Fe₂Ta₄N [Fd-3m, no. 227]
functional: r²SCAN
bare plasma frequency ω_pl: 1.71 eV
√⟨v_F²⟩: 2.04 ×10⁵ m/s
λ × ρ_0: 38.1 ×10⁻¹⁶ Ω m²
charge-current spin polarization P_j: 64 %

AgCu₃Sc₄ [Pmmm, no. 47]
functional: r²SCAN
bare plasma frequency ω_pl: 5.12 eV
√⟨v_F²⟩: 5.23 ×10⁵ m/s
λ × ρ_0: 10.3 ×10⁻¹⁶ Ω m²
minimum unscreened plasma frequency: 5.00 eV
maximum plasma frequency: 5.26 eV
product of bulk resistivity and mean free path (ρ_0λ) along the optimal axis: 9.43 ×10⁻¹⁶ Ω m²

Sr2LaAg2 [P4/mbm]
functional: r²SCAN
bare plasma frequency ω_pl: 2.51 eV
√⟨v_F²⟩: 2.88 ×10⁵ m/s
λ × ρ_0: 25.7 ×10⁻¹⁶ Ω m²
minimum unscreened plasma frequency: 2.30 eV
maximum plasma frequency: 2.88 eV
product of bulk resistivity and mean free path (ρ_0λ) along the optimal axis: 21.8 ×10⁻¹⁶ Ω m²

Ca7Ge6 [Pnma]
functional: r²SCAN
bare plasma frequency ω_pl: 1.28 eV
√⟨v_F²⟩: 1.99 ×10⁵ m/s
λ × ρ_0: 64.2 ×10⁻¹⁶ Ω m²
minimum unscreened plasma frequency: 0.99 eV
maximum plasma frequency: 1.55 eV
product of bulk resistivity and mean free path (ρ_0λ) along the optimal axis: 43.6 ×10⁻¹⁶ Ω m²

TlNa₂K₃F₉ [P-3m1, no. 164]
functional: r²SCAN
bare plasma frequency ω_pl: 0.64 eV
√⟨v_F²⟩: 0.61 ×10⁵ m/s
λ × ρ_0: 88.1 ×10⁻¹⁶ Ω m²
minimum unscreened plasma frequency: 0.13 eV
maximum plasma frequency: 0.78 eV
product of bulk resistivity and mean free path (ρ_0λ) along the optimal axis: 60.6 ×10⁻¹⁶ Ω m²

Ir₄CaBa₂Ge₄ [Cmcm, no. 63]
functional: r²SCAN
bare plasma frequency ω_pl: 2.33 eV
√⟨v_F²⟩: 3.12 ×10⁵ m/s
λ × ρ_0: 30.8 ×10⁻¹⁶ Ω m²
minimum unscreened plasma frequency: 1.14 eV
maximum plasma frequency: 3.14 eV
product of bulk resistivity and mean free path (ρ_0λ) along the optimal axis: 19.6 ×10⁻¹⁶ Ω m²

ZnIr₂Si [Cmcm, no. 63]
functional: r²SCAN
bare plasma frequency ω_pl: 5.43 eV
√⟨v_F²⟩: 5.91 ×10⁵ m/s
λ × ρ_0: 11.1 ×10⁻¹⁶ Ω m²
minimum unscreened plasma frequency: 2.88 eV
maximum plasma frequency: 6.43 eV
product of bulk resistivity and mean free path (ρ_0λ) along the optimal axis: 7.79 ×10⁻¹⁶ Ω m²

AlZn₅Y₂ [Cmcm, no. 63]
functional: r²SCAN
bare plasma frequency ω_pl: 3.26 eV
√⟨v_F²⟩: 3.83 ×10⁵ m/s
λ × ρ_0: 19.7 ×10⁻¹⁶ Ω m²
minimum unscreened plasma frequency: 2.50 eV
maximum plasma frequency: 3.75 eV
product of bulk resistivity and mean free path (ρ_0λ) along the optimal axis: 15.4 ×10⁻¹⁶ Ω m²

Ga₂Au₂AgSr [P-3m1, no. 164]
functional: r²SCAN
bare plasma frequency ω_pl: 5.87 eV
√⟨v_F²⟩: 8.75 ×10⁵ m/s
λ × ρ_0: 13.5 ×10⁻¹⁶ Ω m²
minimum unscreened plasma frequency: 3.00 eV
maximum plasma frequency: 6.87 eV
product of bulk resistivity and mean free path (ρ_0λ) along the optimal axis: 10.4 ×10⁻¹⁶ Ω m²

GaNi₆B₂ [Immm, no. 71]
functional: r²SCAN
bare plasma frequency ω_pl: 2.61 eV
√⟨v_F²⟩: 2.54 ×10⁵ m/s
λ × ρ_0: 19.8 ×10⁻¹⁶ Ω m²
minimum unscreened plasma frequency: 2.25 eV
maximum plasma frequency: 2.79 eV
product of bulk resistivity and mean free path (ρ_0λ) along the optimal axis: 17.5 ×10⁻¹⁶ Ω m²

PdPrSi [P2₁/c, no. 14]
functional: r²SCAN
bare plasma frequency ω_pl: 1.68 eV
√⟨v_F²⟩: 2.39 ×10⁵ m/s
λ × ρ_0: 45.0 ×10⁻¹⁶ Ω m²
minimum unscreened plasma frequency: 1.18 eV
maximum plasma frequency: 1.99 eV
product of bulk resistivity and mean free path (ρ_0λ) along the optimal axis: 31.6 ×10⁻¹⁶ Ω m²

InSb₂Se [P2₁/m, no. 11]
functional: r2SCAN+rVV10
bare plasma frequency ω_pl: 3.15 eV
√⟨v_F²⟩: 7.01 ×10⁵ m/s
λ × ρ_0: 37.3 ×10⁻¹⁶ Ω m²
minimum unscreened plasma frequency: 1.14 eV
maximum plasma frequency: 4.80 eV
product of bulk resistivity and mean free path (ρ_0λ) along the optimal axis: 17.0 ×10⁻¹⁶ Ω m²